First-principles data

Formula & Symmetry & Case & Functional & Remark & Result & lab value \\
\hline
zinc-blende iron mononitride & #216 & under biaxial strain of -2.4% in the (001) plane & DFT-r2SCAN & - & DOS within ~0.2 eV of EF 0.571 states/eV per atom; average band velocity magnitude at EF 3.892 10⁵ m/s; strain energy Es 9.721 meV per atom; mean in-plane stress σ∥ (positive = tensile) -6.528 GPa & - \\
CdZnO2 & P4mm & on the lattice of SnZnO2 & rev-vdW-DF2 & - & DOS within ~0.2 eV of EF 0.204 states/eV per atom; average band velocity magnitude at EF 4.725 10⁵ m/s & - \\
ordered Zr0.5Ti0.5Si2 & #22 & under +1.12% shear between [010] and [100] & AM05 & - & DOS within ~0.2 eV of EF 0.354 states/eV per atom; strain energy Es 0.651 meV per atom; shear stress τ 1.227 GPa & - \\
Nb1 O4 Ti1 & #119 & +1.6% strain applied along the [110] axis & DFT-r2SCAN & - & DOS within ~0.2 eV of EF 0.417 states/eV per atom; spin polarisation of the electronic states near the Fermi level 77.78 %; largest local magnetic moment (spin contribution) 0.506 Bohr magnetons; strain energy Es 1.184 meV per atom; uniaxial tensile stress (negative in compression) 2.003 GPa & - \\
Ca1 Fe1 Nb1 O6 Sr1 & #216 & under an applied pressure of 5 GPa & DFT-PBE & doubtful & DOS within ~0.2 eV of EF 0.383 states/eV per atom; spin polarisation of the electronic states near the Fermi level -100 %; largest local magnetic moment (spin contribution) 0.919 Bohr magnetons & - \\
C2 Ca1 Hf1 Ni2 & #115 & under biaxial strain of -2% in the (001) plane & AM05 & - & DOS within ~0.2 eV of EF 0.422 states/eV per atom; mean in-plane stress σ∥ (positive = tensile) -8.589 GPa & - \\
RuCoNiSi6 & P3m1 & at 4.5 GPa & DFT-r2SCAN & - & DOS within ~0.2 eV of EF 0.300 states/eV per atom & - \\
Hg3 Na1 & #221 & - & DFT-PBEsol & - & DOS within ~0.2 eV of EF 0.317 states/eV per atom; arithmetic mean of the Voigt and Reuss shear moduli 8.92 GPa; isotropic Young's modulus in the Voigt–Reuss–Hill (VRH) scheme 24.36 GPa; c11 38.84 GPa; c12 25.97 GPa; c44 11.09 GPa & - \\
Ge2 Nb1 O6 Zr1 & #25 & - & DFT (LDA) & - & DOS within ~0.2 eV of EF 0.220 states/eV per atom & - \\
iron platinum & #221 & at the lattice parameters of FeCo & DFT (LDA) & - & DOS within ~0.2 eV of EF 1.315 states/eV per atom; average band velocity magnitude at EF 4.110 10⁵ m/s; spin polarisation of the electronic states near the Fermi level -33.03 %; largest local magnetic moment (spin contribution) 1.724 Bohr magnetons & unstrained FePt (chemically ordered): ordered moment 2.8 μB (for Fe, neutron diffraction) \\
Au1 Hg1 P2 Pb1 & #8 & -3.6% strain applied along the [001] axis & DFT-PBEsol & - & DOS within ~0.2 eV of EF 0.395 states/eV per atom; strain energy Es -0.386 meV per atom; uniaxial tensile stress (negative in compression) -0.456 GPa & - \\
CoNiGeSi & Pm & -1.6% uniaxial strain along [100] & DFT-PBEsol & - & DOS within ~0.2 eV of EF 0.326 states/eV per atom; strain energy Es 1.038 meV per atom; uniaxial tensile stress (negative in compression) -1.558 GPa & - \\
Si3 Sn1 Ti2 V2 & #6 & at the lattice parameters of Ti2V2Si3Ge & DFT-PBE & - & DOS within ~0.2 eV of EF 0.687 states/eV per atom & - \\
SrTl & Pm-3m & - & DFT-r2SCAN & - & DOS within ~0.2 eV of EF 0.548 states/eV per atom; average band velocity magnitude at EF 8.401 10⁵ m/s & - \\
PbSi3 & Fmm2 & - & DFT-PBE & doubtful & DOS within ~0.2 eV of EF 0.075 states/eV per atom & - \\
TaMoSe2Te2 & P-6m2 & - & optB88-vdW & - & DOS within ~0.2 eV of EF 0.579 states/eV per atom & - \\
PtPd2NiSi4 & Pm & +2% uniaxial strain along [100] & DFT-PBEsol & - & DOS within ~0.2 eV of EF 0.290 states/eV per atom; strain energy Es 2.962 meV per atom; uniaxial tensile stress (negative in compression) 2.938 GPa & - \\
Co1 F6 Ti1 & #225 & - & DFT-r2SCAN & not the ground state; doubtful: the run may have ended in a false, metastable or unconverged electronic or spin state & DOS within ~0.2 eV of EF 0.843 states/eV per atom & - \\
zirconium(III) nitride & #194 & - & LDA (VWN) & - & DOS within ~0.2 eV of EF 0.303 states/eV per atom & - \\
Ag3 Pd3 Sn2 & #166 & at the lattice parameters of Pd3Cu3Sn2 & DFT-PBE & - & DOS within ~0.2 eV of EF 0.305 states/eV per atom & - \\
O2 Te1 V2 & #109 & under an applied pressure of 15 GPa & SCAN & - & DOS within ~0.2 eV of EF 0.697 states/eV per atom; spin polarisation of the electronic states near the Fermi level 50.74 %; largest local magnetic moment (spin contribution) 1.005 Bohr magnetons & - \\
copper indium ditelluride & #160 & - & DFT-PBEsol & - & DOS within ~0.2 eV of EF 0.132 states/eV per atom & - \\
Pb2 W1 & #180 & - & DFT-PBE & - & DOS within ~0.2 eV of EF 0.700 states/eV per atom; arithmetic mean of the Voigt and Reuss shear moduli 30.30 GPa; isotropic Young's modulus in the Voigt–Reuss–Hill (VRH) scheme 81.91 GPa; c11 116.2 GPa; c12 63.29 GPa; c13 79.79 GPa & - \\
As1 Ga1 In1 N1 & #160 & under biaxial strain of +2% in the (11-20) plane & DFT (LDA) & - & DOS within ~0.2 eV of EF 0.333 states/eV per atom; mean in-plane stress σ∥ (positive = tensile) 2.104 GPa & - \\
C1 Hf2 Si1 & #166 & under an applied pressure of 4 GPa & DFT-r2SCAN & - & DOS within ~0.2 eV of EF 0.319 states/eV per atom & - \\
Fe3 Ni1 & #221 & at the lattice parameters of Fe3Pt & DFT-PBE & - & DOS within ~0.2 eV of EF 1.283 states/eV per atom; spin polarisation of the electronic states near the Fermi level -76.32 %; c11 76.89 GPa; c12 108.3 GPa; c44 16.99 GPa; largest local magnetic moment (spin contribution) 2.719 Bohr magnetons & - \\
ordered In0.75Ga0.25Sb & #156 & - & RPBE+D3 & doubtful & DOS within ~0.2 eV of EF 0.025 states/eV per atom & - \\
C1 S2 Ti2 & #139 & under +3.38% shear between [110] and [001] & rVV10 & - & DOS within ~0.2 eV of EF 0.355 states/eV per atom; strain energy Es 0.800 meV per atom; shear stress τ 0.426 GPa & - \\
ordered Ta0.4Nb0.6N & #12 & - & r²SCAN+SOC & - & DOS within ~0.2 eV of EF 0.338 states/eV per atom & - \\
molybdenum monophosphide & #187 & under biaxial strain of -1.6% in the (0001) plane & revPBE+SOC & - & DOS within ~0.2 eV of EF 0.370 states/eV per atom; average band velocity magnitude at EF 6.446 10⁵ m/s & - \\
In3 Ni2 Pd1 & #65 & under biaxial strain of +2% in the (001) plane & BLYP & - & DOS within ~0.2 eV of EF 0.542 states/eV per atom & - \\
Cd1 Sn1 Te2 & #187 & - & PBE+D3(BJ) & - & DOS within ~0.2 eV of EF 0.268 states/eV per atom & - \\